Calculated properties

1. CsTlPb₂Br₆ in R3: r2SCAN shifted to the HSE06 gap + SOC static refractive index n(0) 2.17, high-frequency relative permittivity 4.71, RI at 589 nm 2.41, optical anisotropy Δn in the long-wavelength limit 0.049, optical birefringence at 589 nm 0.046, absorption threshold for vertical transitions at α = 1 μm⁻¹ 1.84 eV
2. LaPrCu₂O₂S₂ in P4mm: r2SCAN shifted to the HSE06 gap static refractive index n(0) 2.48, high-frequency relative permittivity 6.16, RI at 589 nm 2.62, optical anisotropy Δn in the long-wavelength limit 0.114, optical birefringence at 589 nm 0.154, Abbe number V_d 13
3. Th2TiN4 in Cmce: r2SCAN shifted to the HSE06 gap static refractive index n(0) 3.15, high-frequency relative permittivity 9.93, RI at 589 nm 3.35, optical anisotropy Δn in the long-wavelength limit 0.238, optical birefringence at 589 nm 0.097, absorption threshold for vertical transitions at α = 1 μm⁻¹ 1.20 eV
4. Rb₂Y₂NpO₆ in C2/m: r2SCAN shifted to the HSE06 gap static refractive index n(0) 1.76, high-frequency relative permittivity 3.10, RI at 589 nm 1.79, optical anisotropy Δn in the long-wavelength limit 0.105, optical birefringence at 589 nm 0.113, Abbe number V_d 44
5. Rb3IrF7 in Cm: r2SCAN shifted to the HSE06 gap static refractive index n(0) 1.51, high-frequency relative permittivity 2.29, RI at 589 nm 1.54, optical anisotropy Δn in the long-wavelength limit 0.031, optical birefringence at 589 nm 0.045, absorption threshold for vertical transitions at α = 1 μm⁻¹ 2.29 eV
6. Ba₄TeSe₃ in I4/mmm: r2SCAN+rVV10 shifted to the HSE06 gap static refractive index n(0) 2.23, high-frequency relative permittivity 4.97, RI at 589 nm 2.38, optical anisotropy Δn in the long-wavelength limit 0.001, optical birefringence at 589 nm 0.002, absorption threshold for vertical transitions at α = 1 μm⁻¹ 2.80 eV
7. Li(N₂H₄)₂(BH₄) in Pca2₁: r2SCAN+rVV10 shifted to the HSE06 gap static refractive index n(0) 1.56, high-frequency relative permittivity 2.42, RI at 589 nm 1.57, optical anisotropy Δn in the long-wavelength limit 0.008, optical birefringence at 589 nm 0.008, Abbe number V_d 56
8. C₆H₈N₂O₂S₂ in P2₁/c: r2SCAN+rVV10 shifted to the HSE06 gap static refractive index n(0) 1.80, high-frequency relative permittivity 3.23, RI at 589 nm 1.84, optical anisotropy Δn in the long-wavelength limit 0.201, optical birefringence at 589 nm 0.243, Abbe number V_d 22
9. Cs₈AmO₆ in R3̄: r2SCAN+rVV10 shifted to the HSE06 gap static refractive index n(0) 2.02, high-frequency relative permittivity 4.06, RI at 589 nm 2.12, optical anisotropy Δn in the long-wavelength limit 0.048, optical birefringence at 589 nm 0.158, absorption threshold for vertical transitions at α = 1 μm⁻¹ 1.79 eV
10. CaGeSeO6 in P-31c: r2SCAN shifted to the HSE06 gap static refractive index n(0) 1.82, high-frequency relative permittivity 3.32, RI at 589 nm 1.85, optical anisotropy Δn in the long-wavelength limit 0.053, optical birefringence at 589 nm 0.057, Abbe number V_d 50
11. YbBr2 in Pbca: r2SCAN+rVV10 shifted to the HSE06 gap static refractive index n(0) 1.92, high-frequency relative permittivity 3.70, RI at 589 nm 1.98, optical anisotropy Δn in the long-wavelength limit 0.015, optical birefringence at 589 nm 0.017, Abbe number V_d 22
12. C₁₆H₁₃BrO₂S in P1̄: r2SCAN+rVV10 shifted to the HSE06 gap static refractive index n(0) 1.91, high-frequency relative permittivity 3.64, RI at 589 nm 2.01, optical anisotropy Δn in the long-wavelength limit 0.571, optical birefringence at 589 nm 0.732, Abbe number V_d 11